First-principles data

| Crystal | System | Method | Remark | Energy of the segregated solute minus that of the solute on a substitutional site in bulk WSi2 [eV] |
|---|---|---|---|---|
| Ti on the Si site at the coincidence interface between tetragonal WSi2(110) and N-terminated TiN(111) | substituting for Si 0.1 Å from the interface plane, towards the TiN, one solute atom per 0.71 nm², matched at 4:9 surface cells, rotated by 0.2°, TiN strained by 1.2% and 0.4% | r²SCAN | not checked against measurements; an idealized interface, with no sites tried inside the TiN; the solute relaxes over 1 Å off that site | -2.57 |
| Ta substituting for Si at the (114)[1-10] symmetric tilt grain boundary in C11b WSi2 | substituting on the most open Si site, one solute atom per 0.82 nm² | r²SCAN | not checked against measurements | -2.02 |